Simulation summary

Q: What does PBEsol ΔSCF on r²SCAN+rVV10 geometries give for a surface Ru atom (bonded to 6 Al and 4 Ru, and to C of the adsorbate; 0.1 Å above the adsorbate-free surface's top heavy atom; one of 2 alike) beside reacted Co(CO)3(NO) (split into C2CoNO3 (on Al and Ru) and CO (on Ru)) on clean RuAl(110) surface (coverage 1.00 per nm²) (remark: its lab check passed, but had no case like this; its calibration, in a metal, may not carry over; other products may be lower)?
A: The Ru 3d5/2 core-level binding energy relative to E_F (calibrated against one experimental peak) is 279.04 eV.

Task: estimate the r²SCAN ΔSCF on r²SCAN+rVV10 geometries result for a surface Ru atom (bonded to 4 H and 9 Ru; 0.1 Å above the adsorbate-free surface's top heavy atom) beside intact adsorbed O2 on Ru(0001) fully covered with fcc-site H (coverage 0.99 per nm²) (remark: at best metastable, as a reacted form is lower; a bond of the surface opens).
Answer: Ru 3d5/2 core-level binding energy relative to E_F (calibrated against one experimental peak) 279.96 eV, Ru 3d5/2 CLS relative to the substrate component -0.03 eV, initial-state component of the Ru 3d5/2 binding energy shift with respect to the substrate line -0.15 eV and screening component of the substrate-referenced ruthenium 3d5/2 binding-energy shift 0.12 eV